First-principles data

| crystal | symmetry | system | theory | remark | result |
|---|---|---|---|---|---|
| carbon | Fd-3m, cubic | interstitial lithium at a coherent (111) twin boundary, q = +1 | PBEsol on r²SCAN geometries | not checked against measurements | minimum segregation energy over the fault sites (E_seg < 0 when bound) -0.944 eV |
| aluminum nitride | P6_3mc, hexagonal | selenium replacing nitrogen at the prismatic stacking fault on the (11-20) plane, displacement vector 1/2[1-101], charge state +1 | HSE06 on r²SCAN geometries | not checked against measurements | segregation energy at the site closest to the fault plane (negative = bound) -0.606 eV |
| silicon carbide | F-43m, cubic | substitutional Te on the Si sublattice at an anti-phase boundary on (110), translated along the interface relative to the ideal geometry, total charge 0 | PBEsol on r²SCAN geometries | not checked against measurements; the reference site may not be converged; the charge may not stay on the guest | segregation energy at the site closest to the fault plane (negative = bound) -1.287 eV |
| titanium mononitride | Fm-3m, cubic | chlorine on the nitrogen sublattice at the γus configuration for (110) slip by 1/2[1-10] | PBEsol on r²SCAN geometries | not checked against measurements | segregation energy at the site closest to the fault plane (negative = bound) -0.962 eV |
| Si | Fd-3m | Bi on Si's site at the intrinsic stacking fault on (111), charge +1 | PBEsol on rescaled r²SCAN geometries (VASP) | not checked against measurements | segregation energy at the site closest to the fault plane (negative = bound) -0.057 eV |
| AlP | F-43m | Ga on Al's site at the intrinsic stacking fault on (111), charge 0 | PBEsol on rescaled r²SCAN geometries (VASP) | not checked against measurements | segregation energy at the site closest to the fault plane (negative = bound) 0.010 eV; ΔE_seg (most favorable site near the fault, negative = segregation favored) 0.001 eV |
| platinum | Fm-3m, cubic | indium on the platinum sublattice at the γus configuration for (111) slip by 1/6[11-2] | PBEsol on r²SCAN geometries | not checked against measurements | segregation energy at the site closest to the fault plane (negative = bound) -0.129 eV |
| Ir | Fm-3m | Zn on Ir's site at the top of the slip by 1/6[11-2] on (111) | PBEsol on r²SCAN geometries | not checked against measurements | segregation energy at the site closest to the fault plane (negative = bound) -0.185 eV |
| B in place of one Mo atom 1.2 Å below the Si-terminated hexagonal MoSi2(10-11) surface | - | B relaxes off the site | r²SCAN+rVV10 on rescaled rev-vdW-DF2 geometries | the same calculation in rev-vdW-DF2 missed its lab check on pure metals; a host atom moved far off its site; metastable, as the impurity lies lower away from the site; reference state: metastable, as the impurity lies lower away from the site | segregation energy ΔE_seg referenced to a like site 4.6 Å beneath the surface (negative values favour this site) -2.03 eV |
| GaP | F-43m | B on Ga's site at the intrinsic stacking fault on (111), charge 0 | PBEsol on rescaled r²SCAN geometries (VASP) | not checked against measurements | segregation energy at the site closest to the fault plane (negative = bound) 0.040 eV; ΔE_seg (most favorable site near the fault, negative = segregation favored) -0.010 eV |
| C occupying a single Si vacancy 0.6 Å below the δ-Ni2Si(100) surface with Ni termination | - | lattice constants ordered b < a < c | BEEF-vdW on rescaled rev-vdW-DF2 geometries | the same calculation in rev-vdW-DF2 missed its lab check on pure metals | segregation energy ΔE_seg referenced to a like site 3.5 Å beneath the surface (negative values favour this site) -0.60 eV |
| Rh | Fm-3m | V on Rh's site at the coherent twin boundary on (111) | r2SCAN | not checked against measurements | segregation energy at the site closest to the fault plane (negative = bound) -0.064 eV; ΔE_seg (most favorable site near the fault, negative = segregation favored) -0.106 eV |
| ruthenium metal | P6_3/mmc, hexagonal | interstitial carbon at a coherent (10-11) twin boundary | r2SCAN | not checked against measurements | minimum segregation energy over the fault sites (E_seg < 0 when bound) -0.414 eV |
| gallium(III) arsenide | F-43m, cubic | substitutional Y on the Ga sublattice at an anti-phase boundary on (110), translated along the interface relative to the ideal geometry, total charge 0 | HSE06 on r²SCAN geometries (VASP) | not checked against measurements; the reference site may not be converged | segregation energy at the site closest to the fault plane (negative = bound) 0.754 eV; ΔE_seg (most favorable site near the fault, negative = segregation favored) -0.175 eV |
| GaSb | F-43m | interstitial Cu at the coherent twin boundary on (111), a rotation twin, charge +1 | r2SCAN | not checked against measurements | minimum segregation energy over sites in the planar fault, for the side of the polar fault on which the defect has the lower energy, negative if bound to the fault -0.053 eV |
| indium(III) nitride | P6_3mc, hexagonal | Ge substituting for In at the I2 intrinsic stacking fault on (0001), q = +1 | PBEsol on r²SCAN geometries | not checked against measurements | dopant segregation energy at the site closest to the fault plane, taken from the side of the polar fault with the lower dopant energy, negative values meaning segregation is favored 0.119 eV; minimum segregation energy over sites near the planar fault, for the side of the polar fault on which the defect has the lower energy, negative if bound to the fault 0.004 eV |
| Mo | Im-3m | Si on Mo's site at the coherent twin boundary on (112) | RPBE on r²SCAN geometries | not checked against measurements | segregation energy at the site closest to the fault plane (negative = bound) -0.006 eV; ΔE_seg (most favorable site near the fault, negative = segregation favored) -0.174 eV |
| Ti substituting for one Si atom at a depth of 2.7 Å in Si-terminated IrSi(011) | - | lattice constants ordered b < a < c | BEEF-vdW on rescaled rev-vdW-DF2 geometries | the same calculation in rev-vdW-DF2 missed its lab check on pure metals; reference state: a whole plane shifted sideways, so it may depend on the slab's size | segregation energy ΔE_seg referenced to a like site 4.5 Å beneath the surface (negative values favour this site) -0.50 eV |
| one C atom filling a single Ta vacancy 1.2 Å beneath the Si-terminated (10-12) facet of TaSi2 | - | relaxed C position: off-site | rev-vdW-DF2 | this method missed its lab check on pure metals; metastable, as the impurity lies lower away from the site; reference state: a host atom moved far off its site; reference state: metastable, as the impurity lies lower away from the site | segregation energy ΔE_seg referenced to a like site 4.2 Å beneath the surface (negative values favour this site) -1.76 eV |
| B_Co in CoSi(100) (Co/Si-terminated, site depth 0.1 Å) | - | - | RPBE on rescaled rev-vdW-DF2 geometries | the same calculation in rev-vdW-DF2 missed its lab check on pure metals | segregation energy ΔE_seg referenced to a like site 4.3 Å beneath the surface (negative values favour this site) -1.87 eV |
| zinc telluride | F-43m, cubic | Te vacancy at an intrinsic stacking fault on the (111) plane, q = 0 | HSE06 on r²SCAN geometries | not checked against measurements; a lower structure may be missing | segregation energy at the site closest to the fault plane (negative = bound) -0.002 eV |
| one As atom filling a single Ni vacancy 1.4 Å beneath the Al-terminated (100) facet of NiAl | - | - | rev-vdW-DF2 | this method missed its lab check on pure metals; metastable, as the impurity lies over 1 eV lower away from the site | segregation energy ΔE_seg referenced to a like site 4.3 Å beneath the surface (negative values favour this site) -0.36 eV |
| copper | Fm-3m, cubic | Zn_Cu at the (111) intrinsic stacking fault | PBEsol on r²SCAN geometries | not checked against measurements | segregation energy at the site closest to the fault plane (negative = bound) -0.033 eV |
| germanium | Fd-3m, cubic | C_Ge at the (111) CTB, q = 0 | HSE06 on r²SCAN geometries (VASP) | not checked against measurements | segregation energy at the site closest to the fault plane (negative = bound) 0.033 eV; ΔE_seg (most favorable site near the fault, negative = segregation favored) -0.014 eV |
| zinc(II) oxide | P6_3mc, hexagonal | He interstitial at the (11-20) prismatic stacking fault, displacement vector 1/2[1-101], charge state 0 | r2SCAN | not checked against measurements | minimum segregation energy over the fault sites (E_seg < 0 when bound) -0.715 eV |
| titanium disilicide | Fddd, orthorhombic | substitutional Pt on the Ti site at a stacking fault on the (001) plane, 1/4[110] translation, with b the shortest axis and c the longest | r2SCAN | not checked against measurements | segregation energy at the site closest to the fault plane (negative = bound) -0.275 eV |
| indium(III) arsenide | F-43m, cubic | interstitial helium at an intrinsic stacking fault on the (111) plane, q = 0 | PBEsol on rescaled r²SCAN geometries (VASP) | not checked against measurements | minimum segregation energy over the fault sites (E_seg < 0 when bound) -0.143 eV |
| ruthenium aluminide | Pm-3m, cubic | substitutional Mo on the Al sublattice at an anti-phase boundary on (110), 1/2[1-11] translation, with the structure then moved off ideal parallel to the fault plane | RPBE on r²SCAN geometries | not checked against measurements | segregation energy at the site closest to the fault plane (negative = bound) 0.087 eV; ΔE_seg (most favorable site near the fault, negative = segregation favored) 0.026 eV |
| BN | F-43m | Ca on B's site at the coherent twin boundary on (111), a rotation twin, charge -1 | r2SCAN | not checked against measurements | dopant segregation energy at the site closest to the fault plane, taken from the side of the polar fault with the lower dopant energy, negative values meaning segregation is favored -0.142 eV; minimum segregation energy over sites near the planar fault, for the side of the polar fault on which the defect has the lower energy, negative if bound to the fault -0.785 eV |
| Ag | Fm-3m | Co on Ag's site at the intrinsic stacking fault on (111) | r2SCAN | not checked against measurements | segregation energy at the site closest to the fault plane (negative = bound) 0.081 eV; ΔE_seg (most favorable site near the fault, negative = segregation favored) 0.001 eV |
| GaN | F-43m | Sb on Ga's site at the intrinsic stacking fault on (111), charge 0 | PBEsol on r²SCAN geometries | not checked against measurements | segregation energy at the site closest to the fault plane (negative = bound) 0.023 eV; ΔE_seg (most favorable site near the fault, negative = segregation favored) -0.026 eV |
| gold | Fm-3m, cubic | Re_Au at the (111) intrinsic stacking fault | r2SCAN | not checked against measurements | segregation energy at the site closest to the fault plane (negative = bound) 0.111 eV; ΔE_seg (most favorable site near the fault, negative = segregation favored) 0.009 eV |